With CCSD(T)//PBE0-D3(BJ), we obtain for the gas-phase reaction Sb(NEtMe)3 → Sb(NHMe)(NEtMe)2 + C2H4 (remark: not checked against measurements) a one-step enthalpic barrier at 298 K of 257.4 kJ/mol.

With r²SCAN+rVV10, we obtain for Zn and V co-doped wurtzite AlN (8.33% and 4.17% of cation sites, respectively) (zero stress, one Al₄₂Zn₄V₂N₄₈ special quasirandom structure (SQS), single-domain) a clamped-ion piezoelectric stress constant e33 of -0.55 C m⁻², an e33 (internal-strain contribution) of 1.96 C m⁻² and a clamped-ion elastic stiffness C33 of 458 GPa.

With r²SCAN+rVV10, we obtain for a free-standing (101) film of 8 cation layers cut from polar orthorhombic (Pca21) Hf0.5Zr0.5O2 (polar axis c, Hf and Zr in alternate planes, with 2 × (F⁻ added on the positive face and O replaced by F on the negative face) per 37 Å² cell) (remark: not checked against measurements; it may have no barrier to the lower form; only metastable) a layer-resolved ECoN, cation layer 1 from the positive (P+) polar surface of 5.1, a layer-resolved ECoN, cation layer 2 from the positive (P+) polar surface of 6.4, a layer-resolved ECoN, cation layer 3 from the positive (P+) polar surface of 7.0, a layer-resolved ECoN, cation layer 4 from the positive (P+) polar surface of 7.2, a layer-resolved ECoN, cation layer 5 from the positive (P+) polar surface of 6.7 and a layer-resolved ECoN, cation layer 6 from the positive (P+) polar surface of 6.6.

Calculations on the point defect K_Al in corundum (Al₂O₃) (using elemental reference phases for the atomic chemical potentials) with r²SCAN with HSE06 band edges (remark: not converged with the cell's size; not checked against measurements) yield a ΔHf (EF = E_VBM + Eg/2) of 8.06 eV and a most stable charge state with the Fermi level at midgap of -2 e.

Calculations on an intact O₂ molecule in the interstitial space of amorphous In–Ga–Zn oxide (In/Ga/Zn = 4/1/1) (void-adjacent site, q = 0 geometry: triplet O₂, d(O–In) = 2.49 Å, no metal bond on the second O) with DD-PBE0 (remark: a learned potential made the glass; not checked against measurements, and a related check on crystals missed; one site in one model) yield a (0/2-) charge transition level below the CBM of 0.95 eV.

Calculations on the gas-phase reaction CH3C(CH3)NC(CH3)O → CH3C(CH3)NH + CH2CO with RPBE//PBE0-D3(BJ) (remark: not checked against measurements) yield an enthalpy change for the reaction at 298 K of 88.8 kJ/mol.

Calculations on the point defect Alᵢ in C (space group Fd3̄m) (q = +2, spin S = 1/2) with HSE (remark: from a small supercell, whose images affect the defect strongly) yield a d(Al–C) for the 5th nearest C atom of 1.78 Å, a bond-stretching force constant k between Al and its 5th closest C atom of 22.1 eV/Å², an Al–C distance (6th to 7th nearest C atoms) of 1.90 Å, a bond-stretching force constant k between Al and its 6th through 7th closest C atoms of 14.2 eV/Å², an Al–C distance (8th to 9th nearest C atoms) of 1.92 Å and a bond-stretching force constant k between Al and its 8th through 9th closest C atoms of 12.8 eV/Å².

With r²SCAN molecular dynamics, we obtain for one impact of a neutral 25 eV Ar atom on (2×1)-reconstructed silicon (100) surface with one bromine atom bonded to each dimer atom (incident along the normal, on a line that passes 0.93 Å from Br 2.1 Å above the top and 0.70 Å from Si at the top, slab at 0 K, depths below the host's highest atom, negative above it) (remark: one trajectory, not a mean) a potential energy gained by the system at time 201.9 fs of 14.42 eV and a potential energy gained by the system at time 495.9 fs of 11.14 eV.

With CCSD(T)//ωB97X-D3(BJ), we obtain for the gas-phase dissociative ionization e⁻ + MoOCl(NMe2) → MoO(NMe2)⁺ + Cl + 2 e⁻ (remark: not checked against measurements; some of this molecule's thresholds have a large triples correction; a ground state's spin is unsure) a thermochemical onset at 0 K of 11.64 eV.

With r²SCAN, we obtain for the bound C–vacancy pair, with the vacancy on the Al site, in PtAl₂ (space group Fm3̄m) (4 Al and 1 Pt around the C atom, Pt of the host moved out of lattice position) (remark: not checked against measurements; a lower, broken-up form of the interstitial isn't counted) an Eb of interstitial C to the vacancy (no ZPE, Eb > 0 for attraction) of 1.05 eV and an Eb of interstitial C to the vacancy (with ZPE, Eb > 0 for attraction) of 1.07 eV.

Calculations on the formation of the OsS₂⁺/S⁻ ion pair in electron collisions with free OsS₃ molecules with CCSD(T)//ωB97X-D3(BJ) (remark: not checked against measurements; some of this molecule's thresholds have a large triples correction; spin-contaminated) yield a thermochemical onset at 0 K of 11.43 eV.

Calculations on the band of the twist of CH2 bonded to two C (one mode per cell) at the reacting site after the step N-H* + Si(nPr)Cl3 → N-Si(nPr)Cl2* + HCl on (0001) face of beta-Si₃N₄ carrying 6.0 NH₂ sites and 6.0 NH sites per nm² (1.5 nm² supercell) with r²SCAN+rVV10 (remark: not checked against measurements; the product may have lower forms) yield an IR intensity per cell with the field normal to the surface of 1.3 km/mol.

Calculations on an O atom (bonded to 2 Ga and 1 Zn; 1.95 Å from the defect) at an O vacancy holding two H (charge +2; as one H on metal and a hydroxyl; the missing O was bonded to 2 In and 1 Ga; nearest metals Ga at 1.8 Å, In at 2.4 Å, Zn at 2.9 Å, In at 3.0 Å and In at 3.7 Å) in amorphous InGaZnO₄ generated with a cooling rate of 270 K/ps with LAK on r²SCAN geometries (remark: such values missed their lab check; a learned potential made the glass; the sign means little, as η is near 1) yield a C_Q (e²qQ/h) of ¹⁷O of 3.04 MHz.

With DD-r²SCAN, we obtain for P on Si's site in Si2N2O (space group Cmc21) (in its lowest form at each charge) (remark: not checked against measurements) a relaxation volume in charge state -1 with the Fermi level at the valence band maximum of 6.8 Å^3, a relaxation volume (charge state -1, electron reservoir at the CBM) of -3.3 Å^3, a dE_f/dε_∥ ((001) biaxial strain, tension positive, charge state -1, EF = E_VBM) of -152 meV/% and a slope of defect formation energy vs. tensile strain, uniaxial stress along [100], charge -1, Fermi level at the valence band edge of -25 meV/%.

With optB88-vdW//rev-vdW-DF2, we obtain for COOH adsorbed on Ir(111) precovered with 1.9 (MeCp) per nm² (1.61 nm² cell) (remark: the same calculation in rev-vdW-DF2 missed its lab check on clean surfaces; the clean surface's cell may differ in width) a ΔΔE_ads vs. clean surface (positive = weaker binding) of -0.09 eV.

Calculations on the gas-phase dissociative ionization e⁻ + SOBr2 → SOBr⁺ + Br + 2 e⁻ with r²SCAN-D4//ωB97X-D3(BJ) (remark: not checked against measurements) yield a thermochemical onset at 0 K of 11.16 eV.